First-principles data

At the HSE12 level, cubic AlTi3B (space group No. 221) shows a density of states within about 0.2 eV of the Fermi level of 0.373 states/eV per atom.

According to BLYP, orthorhombic ScGe (space group No. 63) has a density of states within about 0.2 eV of the Fermi level of 0.566 states/eV per atom and a mean Fermi velocity of 4.031 10⁵ m/s.

At the r2SCAN level, Nb2Mn3Sn (space group R-3m) (on the lattice of Nb2Mn3Ge) shows a density of states within about 0.2 eV of the Fermi level of 0.823 states/eV per atom, a spin polarisation near the Fermi level of -6.20 % and a largest spin moment on one atom of 2.067 μB.

At the LDA level, tetragonal InAuPt2 (space group No. 123) shows a density of states within about 0.2 eV of the Fermi level of 0.176 states/eV per atom and a mean Fermi velocity of 5.180 10⁵ m/s.

At the LAK level, Ba2ZnCd (space group P4/mmm) (on the lattice of Ba2ZnIn) shows a density of states within about 0.2 eV of the Fermi level of 0.808 states/eV per atom and a mean Fermi velocity of 5.110 10⁵ m/s.

At the rMS-RPBEl level, L12 TaIr3 (space group Pm-3m) (at 8 GPa) shows a density of states within about 0.2 eV of the Fermi level of 0.330 states/eV per atom and a mean Fermi velocity of 6.499 10⁵ m/s.

At the vdW-DF level, alpha-Ti (space group No. 194) shows a density of states within about 0.2 eV of the Fermi level of 1.182 states/eV per atom and a mean Fermi velocity of 2.622 10⁵ m/s.

At the r2SCAN+SOC level, Mg2Pd3Sb (space group P-3m1) (-1.2% biaxial strain in the (0001) plane) shows a density of states within about 0.2 eV of the Fermi level of 0.327 states/eV per atom, an energy relative to the unstrained cell of 3.352 meV/atom and a mean in-plane stress, positive in tension of -2.762 GPa.